Calculated properties

Compound; Symmetry; Case; observed; Functional; Result
Sc2InAlN4; P2/m; -; -; GW (G₀W₀@PBE); calculated bandgap energy 2.54 eV
TaMoN₂; Pmm2; -; -; PET-MAD-S 1.6 (machine-learned potential); bulk modulus K 246 GPa
Sr₂HfTiO₆; Amm2; (001) in-plane biaxial strain of -3%; -; PBE; "maximum distance from Hf to its first-shell neighbors 2.075 angstrom; relative change in the (001) interplanar spacing 2.376 %"
PtCu₃; P4/mmm; at the lattice parameters of CoCu₃; unstrained PtCu3 (disordered fcc (A1), Fm-3m): band gap = 0 eV (metallic, no gap); r²SCAN; calculated bandgap energy 0.00 eV